Computed values

InAl₃P₂As₂ (Cm, No. 8)
functional: r2SCAN
average volume per atom: 22.9 Å³/atom

MgCo₂Sn (P4/mmm, No. 123), Ga_Sn, on 1 of 8 sublattice sites
functional: r2SCAN
remark: doubtful
unit-cell edge length a: 4.212 Å
lattice constant c: 3.127 Å
doped-site bond distance d_avg, averaged over the 14 nearest neighbours: 2.748 Å
per-atom volume change ΔV/V0: 0.255 %

AlSCl (P3m1, No. 156), free-standing 2D crystal, 2-layer-thick film
functional: LDA
remark: doubtful
E_vac − E_CBM: 5.86 eV

In2GaAl2P3Sb2 (C2)
functional: SevenNet-0+D3(BJ) (machine-learned potential)
E_form: -0.21 eV atom⁻¹

Ba₂Ir₂SO₃ (Pm, No. 6)
functional: PBEsol
mean density of states in a window of roughly ±0.4 eV centred on EF: 0.350 states/eV per atom
highest Γ-point phonon frequency of the simulation cell: 575.6 1/cm

RaMnTeO₆ (P312, No. 149), Teᵢ[0], supercell of 27 atoms
functional: r2SCAN+rVV10
calculated maximum gap around the Fermi energy: 1.613 eV
calculated energy gap between occupied and unoccupied states: 0.000 eV

Al₄P₂AsSb (I4̄, No. 82)
functional: MN15-L
calculated maximum gap around the Fermi energy: 1.579 eV
calculated energy gap between occupied and unoccupied states: 1.579 eV

Ca₄AgCuN₂ (Amm2, No. 38), (010) face, 5.3 Å thin film
functional: optB88-vdW
electron work function: 3.12 eV

MgNi₂Sb (Fm3̄m, No. 225)
functional: r2SCAN
calculated band gap: 0.00 eV

Ag7Cu (P4/mmm)
functional: PBEsol
E_form: 0.03 eV atom⁻¹

Ni7Sn (P-6m2), neutral Ni vacancy (site 1 of 3), 24-atom cell, Ni-rich
functional: HSE06
remark: doubtful: it includes the strain energy of another functional's geometry
formation energy: 1.18 eV

PtS₂ (Pbca, No. 61), free-standing 2D crystal, 3-layer-thick film
functional: r2SCAN+rVV10
E_vac − E_VBM: 5.50 eV